| Compound | System | Functional | ν_harm [1/cm] |
|---|---|---|---|
| 2H-tungsten(IV) selenide | Mo_W-Hᵢ, 2H polytype, at the measured lattice, charge +1, Cs symmetry, further mode above the host's phonon bands: the only one, largest on a Mo with 6 Se as neighbours | r²SCAN | 329 |